Calculated properties

Task: estimate the HSE06-D3(BJ)//r2SCAN+rVV10 result for the etch step (*O)SiF3 + CF3(g) → *O• + SiF3(CF3)(g) (CF3• breaking the last Si-O back bond, from the Si side; once the site has reacted with 2 HF) on amorphous SiO2 with 4.1 F per nm² (at a site where one Si atom starts bonded to F at 1.56, F at 1.57, F at 1.57, O at 1.60 Å, 1.45 nm² cell) (remark: not checked against measurements; one patch of a glass that a learned potential made; one site of one small amorphous model; the surface is metastable, as it has a lower form).
Answer: adsorption energy of the reactant in the initial state, negative when bound -0.13 eV and lowest reaction energy found among the sites, separated reactants to separated products 2.85 eV